With r²SCAN+rVV10, we obtain for Fr2 I6 Li1 Lu1 (#225) an n-type DOS effective mass of 3.3 m₀, a 300 K effective density of conduction-band states NC of 1.5e+20 cm^-3, a splitting between the lowest and second-lowest conduction bands of 0.00 eV, a mh* of 1.2 m₀, a m*_DOS,h of 4.8 m₀ and an effective density of states for holes at T = 300 K of 2.7e+20 cm^-3.
Calculations on Ba1 O6 Ti2 Zn1 (#15) with DFT (r2SCAN) yield an n-type DOS effective mass of 6.7 m₀, a 300 K effective density of conduction-band states NC of 4.4e+20 cm^-3, a splitting between the lowest and second-lowest conduction bands of 0.28 eV, a mh* of 2.6 m₀, a m*_DOS,h of 3.1 m₀ and an effective density of states for holes at T = 300 K of 1.4e+20 cm^-3.